{"compound": "Au3K3Sb2", "space_group": "R-3m, no. 166", "system": "temperature: 600, doping: 19", "method": "scattering in proportion to the density of states in r2SCAN with spin-orbit coupling", "thermoelectric power for 10¹⁹ electrons/cm³ at 600 K in the DOS scattering model [μV K⁻¹]": -220, "Seebeck coefficient at 600 K and a hole concentration of 10¹⁹ cm⁻³ (scattering rate proportional to the DOS) [μV K⁻¹]": 237}
{"compound": "ordered Sn0.2Ge0.8Te", "space_group": "R3m, no. 160", "system": "temperature: 600, bands: hse06, doping: 19", "method": "Boltzmann transport with scattering in proportion to the density of states (r2SCAN's bands fitted to HSE06's, with spin-orbit coupling)", "thermoelectric power for 10¹⁹ electrons/cm³ at 600 K in the DOS scattering model [μV K⁻¹]": -240, "Seebeck coefficient at 600 K and a hole concentration of 10¹⁹ cm⁻³ (scattering rate proportional to the DOS) [μV K⁻¹]": 276}